Simulation summary

manganese vanadium telluride (MnV2Te3) (space group P-3m1) | r2SCAN | volume: 24.1 Å³/atom
lead iron chromium oxide (Pb2FeCrO6) (space group R3) | the learned potential PET-OMATPES, at its own relaxed structure and not DFT's | V (MLIP-relaxed): 12.01 Å³/atom | formation energy E_f from a purely MLIP-based relaxation: -1.540 eV per atom | energy relative to competing phases after MLIP-only relaxation: 105 meV per atom
CoNi (space group P-6m2), double counting: fixed, kelvin: 600 | PBEsol+DMFT at 600 K with a fixed double counting, paramagnetic | DMFT-calculated electronic gap of the paramagnet: 0.0 eV | mass enhancement m*/m from DFT+DMFT: 2.2 | linear specific-heat coefficient γ (DMFT, per f.u.): 37.3 mJ/(mol K²) | largest dynamically screened local magnetic moment along a single axis in the paramagnetic phase (DMFT): 0.9 μB | largest equal-time local moment along one axis in DMFT: 1.66 μB
KMnWF6 (space group P4mm) | r2SCAN+U | maximum local magnetic moment: 4.21 μB | magnetisation μ0M: 0.00 T | energy change from FM to the most stable non-FM ordering: -37 meV per magnetic atom